LAK on r2SCAN geometries predicts that a Zn atom (bonded to 4 O at 1.89 to 2.05 Å) in amorphous Ga-Zn oxide (Ga:Zn = 1:5) (defect-free, quenched sample 3) (remark: such values missed their lab check; a learned potential made the glass) has a quadrupole coupling C_Q of ⁶⁷Zn of -16.4 MHz.